Calculated properties

| Formula | Symmetry | Case | Method | Electron work function [eV] |
|---|---|---|---|---|
| (10-12) Ge3Sc3Ti2 surface | P63/mcm | - | DFT-r2SCAN | 3.89 |
| (10-1) La3Nb8O24 surface | C2/m | - | DFT-r2SCAN | 3.19 |
| (01-11) Be3NiPt2 surface | P-3m1 | - | DFT-r2SCAN | 4.51 |
| (110) GaS4ThY4 surface | I4/m | - | DFT-PBEsol | 2.46 |
| (110) AlGaRu2 surface | Fm-3m | - | DFT-r2SCAN | 4.74 |
| Heusler Ni2MnSn | Fm-3m | (331) surface | DFT-r2SCAN | 4.24 |
| (051) Au2Pd surface | Immm | - | DFT-r2SCAN | 5.21 |
| (010) Ba2Pd3 surface | Cmce | - | DFT-r2SCAN | 2.28 |
| (017) Mn2N9Ni2Th5 surface | Immm | - | r²SCAN+rVV10 | 3.21 |
| Ni2Pd4Cu3In3 | P-1 | (221) surface, no spin | DFT-r2SCAN | 4.64 |
| (110) NbNi8 surface | I4/mmm | - | DFT-r2SCAN | 4.73 |
| (110) Ni4Sb2Zr surface | P42/mnm | non-spin-polarized | DFT (LDA) | 4.60 |